Q: What does PBE+D3(BJ) give for an ultrathin sheet of rhombohedral BiSbTe3 (R3m) (N = 2 layers) (remark: doubtful)?
A: The ionisation energy is 4.8 eV.

Q: What does HSE06@PBE give for the (110) surface plane of zinc blende aluminum arsenide (F-43m) (d_slab = 10.1 Å)?
A: The calculated energy band gap is 1.4 eV.
When bulk AlAs (F-43m) is measured, the band gap is 2.16 eV (298 K).

Q: What does PBE give for Sn at the In position in orthorhombic GaInPAs (Pmm2) (sublattice concentration 1/8)?
A: The a-axis lattice constant is 4.146 Å, the cell parameter along the b axis is 4.144 Å, the lattice constant c is 5.886 Å, the ⟨d⟩ from the doped site to its 4 NNs is 2.618 Å and the volume change per atom is 1.122 %.

Q: What does r2SCAN give for rhombohedral BiV3Sb (R-3m)?
A: The formation energy is 0.0 eV/atom.

Q: What does PBE give for a sheet of CdMnBr2Cl2?
A: The ionisation energy is 6.1 eV.

Q: What does PBE give for the (010) surface plane of orthorhombic Mo2Ti (Fmmm) (d_slab = 11.4 Å)?
A: The mean nearest-neighbour (NN) spacing is 2.689 Å, the height difference between the highest and lowest nuclei in the film is 9.172 Å and the shortest interatomic contact is 2.640 Å.

Q: What does PBE+D3(BJ) give for the (001) surface plane of clinoenstatite-type magnesium metagermanate (d_slab = 10.3 Å)?
A: The ionisation energy is 6.7 eV.

Task: estimate the PBE+D3(BJ) result for trigonal Ge2P2Te (P-3m1).
Answer: bulk modulus B0 48 GPa